Al2Ge2O7 [C2/c, monoclinic] / r2SCAN with the gap of HSE06, with independent particles / film's extinction coefficient k at 193 nm 0.09 / film's refractive index n at 193 nm 1.94
(123)-oriented Hg2GeSiAs4 surface [I-4, tetragonal] / PBEsol / surface energy 0.56 J/m2